With GGA-PBEsol, we obtain for a TlNi$_{3}$O$_{6}$(100) slab (space group #12) (9.4 Å film) a workfunction of 6.32 eV.
With vdW-DF-C09, we obtain for a neutral P vacancy (5-fold site) in Sc3Rh7P4 (space group C2/m) (28-atom cell) a near-Fermi-level density of states (DOS, window half-width ≈ 0.4 eV) of 0.503 states/eV per atom.
Calculations on the (110) surface of Pd3CuIn2 (space group P4/mmm) (9.2 Å film) with HSE12s yield a workfunction of 4.58 eV.
Calculations on Mg substituting for In (next to 4 In and 8 Zr) in Zr5In3 (space group Cmmm) (8.33% Mg) with r2SCAN+SOC yield a near-Fermi-level density of states (DOS, window half-width ≈ 0.4 eV) of 0.877 states/eV per atom.
With HSEsol, we obtain for a Zr$_{2}$Pt$_{2}$GaSb(110) slab (space group #122) (6.6 Å film) (remark: doubtful: it includes the strain energy of another functional's geometry) a surface formation energy of 2.00 J m-2.
Calculations on a Ca$_{3}$Cu$_{4}$Si$_{2}$(010) slab (space group #12) (6.0 Å film) with HSE yield a near-Fermi-level density of states (DOS, window half-width ≈ 0.2 eV) of 0.513 states/eV per atom.
With DFT-LDA, we obtain for Te on the As site (site 3 of 3) in Al$_{5}$BN$_{3}$As$_{3}$ (space group #156) (1 in 12) (remark: doubtful: it includes the strain energy of another functional's geometry) an energy of substitution of 1.12 eV.
Calculations on a neutral Au vacancy in HfAuAl (space group #187) (36-atom cell) with GGA-PBEsol (remark: doubtful) yield a near-Fermi-level density of states (DOS, window half-width ≈ 0.4 eV) of 0.541 states/eV per atom.
With PET-MAD-S 1.6 (machine-learned potential), we obtain for Li on the Mo site (12-fold site) in Mo$_{3}$B$_{2}$ (space group #127) (1 in 18) an energy of substitution of -0.07 eV.
Calculations on Sr$_{4}$SSe$_{3}$ (space group #13) with vdW-DF3-opt1 (remark: doubtful) yield a CBM effective mass of 0.40 m0.
With r2SCAN+SOC, we obtain for a WTiSiC$_{3}$(11$\bar{2}$0) slab (space group #156) (7.9 Å film) (remark: doubtful: it includes the strain energy of another functional's geometry) a surface formation energy of 1.99 J m-2.
Calculations on GaMoO$_{4}$F (space group #129) with SCAN+rVV10 yield a theoretical E$_{gap}$ of 3.36 eV.
With r²SCAN, we obtain for LaY$_{2}$ScO$_{6}$ (space group #8) an E$_{form}$ of -3.73 eV/atom.
With r²SCAN, we obtain for Cl on the O site (6-fold site) in Sr$_{6}$NbO$_{8}$ (space group #139) (1 in 16) a near-Fermi-level density of states (DOS, window half-width ≈ 0.4 eV) of 0.446 states/eV per atom.
Calculations on a triiron silicide(0001) slab (space group #194) (6.1 Å film) with r2SCAN+SOC yield a magnetic moment of 1.76 μB/atom.
With r²SCAN, we obtain for Pt3AgZn2 (space group P4/mmm) a unit cell dimension a of 2.854 angstrom and a c-axis length of 10.96 angstrom.
Calculations on a neutral Al vacancy in Al$_{2}$Si$_{2}$O$_{7}$ (space group #14) (44-atom cell) with r2SCAN+D4 yield a theoretical largest spacing between adjacent energy levels near the Fermi level of 4.620 eV and a theoretical ε(lowest unoccupied) − ε(highest occupied) of 0.024 eV.
Calculations on a neutral Zr antisite on the Pt site (site 1 of 4) in Zr$_{2}$MnPt$_{9}$ (space group #123) (24-atom cell) with r²SCAN yield a near-Fermi-level density of states (DOS, window half-width ≈ 0.4 eV) of 0.332 states/eV per atom, a spin polarisation near the Fermi level of -8.13 %, a net spin magnetization integrated over the cell of 9.313 μB and a highest spin moment of any atom of 4.220 μB.
Calculations on an Ir$_{2}$Si(010) slab (space group #62) (6.0 Å film) with r2SCAN+SOC yield a near-Fermi-level density of states (DOS, window half-width ≈ 0.2 eV) of 0.753 states/eV per atom.
Calculations on a (001) film of Ta2Rh2In (about 8 Å thick (on the ordered crystal's own axes), with Nb for the outermost Ta) with PBEsol+DMFT yield a largest local d moment surviving at long times in the paramagnet of 0.265 μB, a max. d-shell μ$_{inst}$ of 1.802 μB and a quasiparticle mass renormalization of 1.183.
Calculations on a La$_{3}$ScO$_{6}$(010) slab (space group #38) (18.7 Å film) with HSE12s+SOC yield a theoretical E$_{gap}$ of 4.13 eV.
Calculations on CsNa2F3 (space group Immm) with GGA-PBEsol yield an E$_{form}$ of -2.67 eV/atom.
Calculations on Co$_{3}$NiMn$_{4}$ (space group #229) with AM05 (remark: doubtful: it includes the strain energy of another functional's geometry) yield an alloy formation enthalpy from the Pm$\bar{3}$m parent compounds NiMn and CoMn of 9.195 meV per atom.
With HSE03, we obtain for a NbNi$_{3}$(0001) slab (space group #194) (8.5 Å film) a near-Fermi-level density of states (DOS, window half-width ≈ 0.2 eV) of 0.566 states/eV per atom.
With GGA-PBEsol, we obtain for Pt$_{3}$Ni$_{7}$ (space group #25) a lowest optical-branch frequency at the BZ center (negative for an imaginary mode) of 56.29 1/cm.
With GGA-PBEsol, we obtain for Cd2Sn2Bi3Sb (space group C2) an average volume per atom of 36.5 Å³/atom.
Calculations on Hf$_{2}$TaAu (space group #123) with r²SCAN yield an E$_{form}$ of -0.25 eV/atom.
With rVV10, we obtain for a 2D form of VPt$_{3}$S$_{3}$Se$_{5}$ (space group #8) (1 layer) an E$_{form}$ of -0.32 eV/atom.
With MACE-MPA-0 (machine-learned potential), we obtain for MoSiC$_{2}$ (space group #115) an arithmetic mean of the Voigt and Reuss shear moduli of 68.82 GPa, an aggregate Young's modulus Y (VRH) of 179.6 GPa, a c$_{11}$ of 282.8 GPa, a c$_{12}$ of 45.39 GPa, a c$_{13}$ of 111.6 GPa and a c$_{33}$ of 290.9 GPa.
With DFT-LDA, we obtain for a CaNiAsN(100) slab (space group #129) (7.3 Å film) a near-Fermi-level density of states (DOS, window half-width ≈ 0.2 eV) of 0.528 states/eV per atom.
Calculations on BeCdGe$_{2}$As$_{4}$ (space group #82) with r2SCAN+rVV10 yield a theoretical largest spacing between adjacent energy levels near the Fermi level of 0.642 eV and a theoretical ε(lowest unoccupied) − ε(highest occupied) of 0.642 eV.
Calculations on a Fe$_{3}$Pt$_{2}$Ni(110) slab (space group #123) (5.6 Å film) with HISS yield a theoretical E$_{gap}$ of 0.00 eV.